DFT results

crystal  case  functional  remark  result
AlCl3 on the Al-terminated (100) surface of RuAl  -  rev-vdW-DF2  -  smallest bond length between Al of the adsorbate and Ru of the surface 2.47 Å; shortest Al-Al bond length at the adsorbate/surface interface 2.69 Å; smallest bond length between Cl of the adsorbate and Al of the surface 2.40 Å; longest intra-adsorbate Al-Cl bond length 2.31 Å
AlMeCl2 adsorbed on bare Ru(0001)  undissociated, 0.99 molecules/nm²  vdW-DF2  at best metastable, as a reacted form is lower in r2SCAN+rVV10  shortest Al_ads–Ru_surf bond distance 2.59 Å